First-principles data

At the GGA-PBEsol level, Ni2GeSi in Pmn21 (+2% biaxial strain in the (001) plane) shows an average DOS within approximately ±0.2 eV of the Fermi level of 0.268 states/eV per atom and a mean in-plane stress (negative in compression) of 4.945 GPa.
At the GGA-PBE level, tetragonal TaNbRu2 intermetallic in P4/mmm (biaxially strained by +0.75% in the (001) plane) shows an average DOS within approximately ±0.2 eV of the Fermi level of 0.868 states/eV per atom.
At the r²SCAN level, orthorhombic lanthanum mercury lead silicide La2HgPbSi2 in Imm2 shows an average DOS within approximately ±0.2 eV of the Fermi level of 0.344 states/eV per atom.
According to GGA-PBE, orthorhombic tungsten molybdenum silicide W2MoSi6 in Fmmm (uniaxial [001] strain of +1.5%) has an average DOS within approximately ±0.2 eV of the Fermi level of 0.082 states/eV per atom.
According to GGA-PBE, hexagonal Ni2SbBr in P-6m2 has an average DOS within approximately ±0.2 eV of the Fermi level of 0.531 states/eV per atom and an average band velocity magnitude at EF of 3.999 10⁵ m/s.
At the PBE+D3(BJ) level, trigonal Pt3SSe5 in P3m1 (biaxially strained by +2% in the (0001) plane) shows an average DOS within approximately ±0.2 eV of the Fermi level of 0.225 states/eV per atom, an energy difference ΔE with respect to the unstrained lattice of 8.818 meV/atom and a mean in-plane stress (negative in compression) of 3.769 GPa.
At the PBE+D3(BJ)+SOC level, Li4Na2HgPb in P4/mmm (-0.8% biaxial strain in the (001) plane) shows an average DOS within approximately ±0.2 eV of the Fermi level of 0.411 states/eV per atom.
According to GGA-PBE, cubic AsTe in Fm-3m (biaxially strained by +0.5% in the (111) plane) (remark: doubtful) has an average DOS within approximately ±0.2 eV of the Fermi level of 0.574 states/eV per atom and an average band velocity magnitude at EF of 14.24 10⁵ m/s.
At the GGA-PBE level, Co3NiSi4 in R3 shows an average DOS within approximately ±0.2 eV of the Fermi level of 0.408 states/eV per atom.
According to GGA-PBE, hexagonal zirconium manganese telluride Zr6MnTe2 in P-62m (biaxially strained by +1.5% in the (10-10) plane) has an average DOS within approximately ±0.2 eV of the Fermi level of 0.816 states/eV per atom, a spin polarization P close to the Fermi level of -12.42 %, a maximum site-projected spin moment of 1.596 Bohr magnetons, an energy difference ΔE with respect to the unstrained lattice of 4.751 meV/atom and a mean in-plane stress (negative in compression) of 2.373 GPa.
At the r²SCAN level, tetragonal FeCoNi intermetallic in I4mm (biaxially strained by +2% in the (100) plane) shows an average DOS within approximately ±0.2 eV of the Fermi level of 0.729 states/eV per atom, an average band velocity magnitude at EF of 3.636 10⁵ m/s, a spin polarization P close to the Fermi level of -64.87 % and a maximum site-projected spin moment of 2.925 Bohr magnetons.
According to rSCAN, trigonal ScGe2InTe5 in P3m1 (under an applied pressure of 1 GPa) has an average DOS within approximately ±0.2 eV of the Fermi level of 0.377 states/eV per atom.